According to r²SCAN, Co4Cr2O9 (P-3c1) has a mass per unit volume of 6.08 g/cm^3, a formation energy ΔE_cp relative to the most competing phases of 24 meV/atom and a cohesive energy (E_coh) of 5.11 eV atom⁻¹.

At the r²SCAN level, Hf2N2Cl (P-3m1) shows a mass per unit volume of 8.98 g/cm^3, a formation energy ΔE_cp relative to the most competing phases of 283 meV/atom, a cohesive energy (E_coh) of 6.48 eV atom⁻¹ and a N(E_F) of 0.45 per eV per atom.

At the r²SCAN+rVV10 level, Ag2PtRh6Ir3Sb9Te15 (P3) shows a mass per unit volume of 9.22 g/cm^3, a cohesive energy (E_coh) of 4.12 eV atom⁻¹ and a N(E_F) of 0.158 per eV per atom.

At the r²SCAN+rVV10 level, Ge2Te3 (R-3m) shows a mass per unit volume of 6.36 g/cm^3, a formation energy ΔE_cp relative to the most competing phases of 47 meV/atom, a cohesive energy (E_coh) of 3.13 eV atom⁻¹ and a N(E_F) of 0.52 per eV per atom.